γ-aluminum hydride (at 300 kelvin) was studied in r²SCAN, where its cubic force at classical thermal amplitudes (% of harmonic) equals 18, its four-phonon scattering as a percentage of all scattering of heat-carrying phonons equals 17 and its wave-like tunneling share of κL in percent equals 4.
RbHB2P2O9 in P21/c (at 600 kelvin) was studied in r²SCAN, where its cubic force at classical thermal amplitudes (% of harmonic) equals 18, its four-phonon scattering as a percentage of all scattering of heat-carrying phonons equals 30 and its wave-like tunneling share of κL in percent equals 73.
Within r²SCAN+U, ordered Ba0.5Sr0.5Fe2O4 in P-31m (at 300 kelvin) is found to have a cubic force at classical thermal amplitudes (% of harmonic) of 19, a four-phonon scattering as a percentage of all scattering of heat-carrying phonons of 28 and a wave-like tunneling share of κL in percent of 28.
ErMoO4Cl in C2/m (at 300 kelvin) was studied in r²SCAN, where its cubic force at classical thermal amplitudes (% of harmonic) equals 14, its four-phonon scattering as a percentage of all scattering of heat-carrying phonons equals 20 and its wave-like tunneling share of κL in percent equals 20.